Calculated properties

compound  space group  case  method  remark  VBM depth below vacuum [eV]
(11-20)-oriented C4 Hf2 Si1 Ti1 surface  P3m1  6.8 Å film  HSE06  -  3.84
Sn2PtS4Se2  -  neutral S vacancy (site 2 of 4) in a sheet, 27-atom cell  r2SCAN  doubtful  5.57
(11-20)-oriented Cd3 Hg2 S2 Te3 surface  R3m  6.6 Å film  vdW-DF2  -  5.35
PoGa2Se4  I4/m  (100) surface, 11.3 Å film  TASK  -  6.02
(11-20)-oriented Ga1 In3 N5 Sc1 surface  R3m  5.2 Å film  HISS  -  5.65
Pt4 S1 Se4 Te3  Pm  2D sheet, 1 layer  rVV10  doubtful  4.79
MgY2Te4  C2/m  (010) surface, 10.6 Å film  SCAN+rVV10  -  5.37
Cl1 Sb1 Se1  R-3m  2D sheet, 1 layer  HSE12+SOC  doubtful  7.18
SnSiGe2  Pmc21  (010) surface, 7.1 Å film, hydrogen-capped  HISS  -  4.87
(010)-oriented Ba1 Bi2 Ca1 Hg1 surface  Cmc2<sub>1</sub>  9.3 Å film  MS-PBEl  -  2.06
(010)-oriented Bi1 O8 Sb1 Y2 surface  Cmmm  3.6 Å film  HSE06  -  6.89
(11-20)-oriented Cl6 Li1 Rb1 Te1 surface  P312  6.6 Å film  HSE12s  -  7.55